DFT results

formula  symmetry  system  method  remark  magnetic moment [Bohr magnetons per atom]  measured
Fe1 Ge2 Ru1 Sr1  I-4m2  (100) surface, 8.2 Å film  DFT (PBEsol)  -  0.41  -
Sr4IrO6  R-3c  -  BLYP  -  0.09  -
CuZn$_{2}$P$_{2}$O$_{8}$  No. 2  (001) facet, 6.1 Å film  vdW-DF-C09  -  0.08  -
Fe$_{4}$CoAl  -  (110) thin film, about 8 Å thick, with Ga for the outermost Al  DFT (PBEsol)  -  1.83  -
MnFe$_{2}$Ni  No. 156  (11-20) facet, 6.1 Å film  DFT (PBEsol)  doubtful  1.87  -
YScCu  -  (110) thin film, about 12 Å thick (on the ordered crystal's own axes), with Pd for the outermost Cu  hybrid DFT (HSE06)  -  0.07  -
MnPt$_{2}$Zn$_{8}$  No. 71  (001) facet, 10.5 Å film  DFT (r2SCAN)  not the ground state  0.30  -
Ti$_{3}$CrRu$_{4}$  No. 123  (110) facet, 8.6 Å film  DFT (PBEsol)  -  0.19  -
La$_{2}$Mn$_{2}$CGe$_{2}$  No. 12  (010) facet, 8.2 Å film  HISS  -  1.14  -
Fe$_{7}$InC$_{2}$  No. 225  -  DFT (PBEsol)  -  1.12  -
Fe4Pd4Ni5  -  (100) film, about 9 Å thick (on the ordered crystal's own axes)  OFR2  -  1.32  -
IrNi  R-3m  (10-10) surface, 3.8 Å film  vdW-DF  -  0.50  -
Fe3Pt  R-3m  -  hybrid DFT (HSE06)  -  2.42  Fe3Pt (Cu3Au (L1_2) type, ordered, Pm-3m): saturation moment per atom = 2.2 μB (extrapolated to 0 K, magnetization)
Sr$_{2}$La$_{2}$CoTe$_{2}$O$_{12}$  No. 148  -  DFT (PBEsol)  doubtful: two programs disagree under PBEsol  0.16  -
Fe$_{2}$Co$_{3}$  -  (0001) thin film, about 8 Å thick ({111} on the underlying cubic axes), with Pd for the outermost Co  hybrid DFT (HSE06)  -  2.09  -
Hf$_{3}$FeRh$_{2}$  No. 123  -  DFT (PBEsol)  -  0.12  -
FeCo$_{3}$Ni$_{3}$  No. 176  (0001) facet, 10.0 Å film  DFT (r2SCAN)  -  1.50  -
PuIn  No. 123  (110) facet, 11.0 Å film  DFT-LDA  -  2.78  -
TiVO4  P212121  -  hybrid DFT (HSE06)  -  0.17  -
MnRuCoSn  No. 216  (110) facet, 4.3 Å film  DFT (r2SCAN)  -  1.27  -
HfVZrCrN4  Pmm2  -  DFT (PBEsol)  -  0.44  -
Ta$_{2}$VO$_{6}$  No. 12  (010) facet, 7.4 Å film  hybrid DFT (HSE06)  doubtful: two programs disagree under PBEsol  0.33  -
YRuO3  Pnma  (100) surface, 11.6 Å film  DFT (PBEsol)  -  0.00  -
Mn$_{3}$Fe$_{2}$Co  No. 35  (010) facet, 3.9 Å film  HSE12  -  3.32  -